DFT results

Ti2TaNb3 (space group P-1), (010) facet, t_film = 10.7 Å
functional: DFT (r2SCAN)
density of states within about 0.2 eV of the Fermi level: 1.339 states/eV per atom

KSb2Se4 (space group P-1), neutral selenium antisite on the antimony site (5-fold site), vs. pure elements, 28 atoms/cell
functional: DFT (PBEsol)
formation energy: 1.52 eV

HfZr3Sb2P2 (space group P3m1)
functional: DFT (PBEsol)
bulk modulus: 126 GPa

TaAs2 (space group C2/m)
functional: HISS
computed gap between filled and empty levels: 0.000 eV

CuIn5 (space group I4/mcm), (100) facet, t_film = 3.5 Å
functional: hybrid DFT (HSE06)
remark: doubtful: it includes the strain energy of another functional's geometry
surface energy: 0.55 J/m²

AuAg2In (space group I4/mmm), magnesium incorporated on the silver sublattice, 1 in every 18 substituted
functional: hybrid DFT (HSE06)
remark: doubtful
substitution energy: -0.59 eV

HfZr2TaN4 (space group P-6m2)
functional: r2SCAN+SOC
density of states within about 0.4 eV of the Fermi level: 0.311 states/eV per atom

Co2ZrGe2 (space group I4/mmm), (100) facet, t_film = 7.5 Å
functional: DFT (LDA)
work function: 4.70 eV

FeCoPd2 (space group I4/mmm)
functional: DFT (PBEsol)
remark: without LO-TO splitting
highest zone-center phonon: 247 cm⁻¹

Zr5TiBSb2 (space group Amm2)
functional: PET-OMat-S (machine-learned potential)
volume: 20.1 Å³ per atom

Mg2Zn4S3Se3 (space group Cm), neutral sulfur antisite on the selenium site (next to 4 Zn), 48-atom simulation cell
functional: hybrid DFT (HSE06)
mean outward shift of the defect site's first shell of neighbours: -0.087 Å
largest shift of a host atom: 0.092 Å

SrI2 (space group Pbca), (010) facet, t_film = 15.2 Å
functional: DFT (PBEsol)
surface energy: 0.20 J/m²

SrWO4 (space group C2/c), cobalt incorporated on the tungsten sublattice, 1 in every 4 substituted
functional: r2SCAN+rVV10
net spin moment of the cell: 3 μB
largest spin moment on one atom: 1.668 μB

IrCo2NiAl4 (space group R-3m), germanium incorporated on the aluminum sublattice (next to 6 Al, 4 Co, 3 Ir and 1 Ni), 1 in every 16 substituted
functional: DFT (LDA)
density of states within about 0.4 eV of the Fermi level: 0.538 states/eV per atom
spin polarisation near the Fermi level: -2.50 %
net spin moment of the cell: 3.265 μB
largest spin moment on one atom: 0.307 μB

Ti3VMn4 (space group P4/mmm)
functional: DFT (r2SCAN)
density of states within about 0.4 eV of the Fermi level: 1.021 states/eV per atom

CsHg2GaTe4 (space group I222), phosphorus incorporated on the tellurium sublattice, 1 in every 16 substituted
functional: DFT (PBEsol)
computed gap between filled and empty levels: 0.240 eV

ScPd6PbGe (space group P-6)
functional: PET-OMAD-S (machine-learned potential)
shear modulus (Hill average): 38.72 GPa
Young's modulus (Hill average): 106.5 GPa
highest zone-centre vibration of the computed cell: 250.4 cm⁻¹
energy of mixing from ScPd6Ge2 and ScPd6Pb2 in the P-62m structure: 12.03 meV/atom
Poisson's ratio (Hill average): 0.375
longitudinal speed of sound in a polycrystal: 4.190 km/s

PbZrO3 (space group Imma), neutral O vacancy (site 1 of 2), 30-atom cell, from the pure elements
functional: r2SCAN+rVV10
remark: doubtful: the cells may differ in a second way, such as a distortion that only some of them made, so their differences needn't come from the stated change
formation energy: 5.61 eV

WAlO4 (space group P-3m1)
functional: r2SCANh
computed band gap: 4.19 eV

TlInTiF6 (space group Cm)
functional: r2SCAN+rVV10+SOC
hole mass (harmonic mean over directions): 2.218 m_e

Ag7Al (space group P4/mmm), germanium incorporated on the aluminum sublattice, 1 in every 4 substituted
functional: DFT (PBEsol)
remark: doubtful
substitution energy: 0.67 eV

NbRh (space group Pmma), titanium incorporated on the niobium sublattice (site 2 of 2), 1 in every 12 substituted
functional: DFT (r2SCAN)
remark: doubtful: the cells may differ in a second way, such as a distortion that only some of them made, so their differences needn't come from the stated change
substitution energy: -0.69 eV

MgScIr4Ga2 (space group P4/mmm), neutral iridium antisite on the gallium site (site 1 of 2), vs. pure elements, 32 atoms/cell
functional: SevenNet-l3i5 (machine-learned potential)
formation energy: 1.92 eV

LaAsS (space group Pnma), (010) surface, 5.9 Å film
functional: DFT (r2SCAN)
mean distance to the nearest neighbour: 2.739 Å
distance between the film's outermost nuclei: 3.934 Å
shortest distance between two atoms: 2.687 Å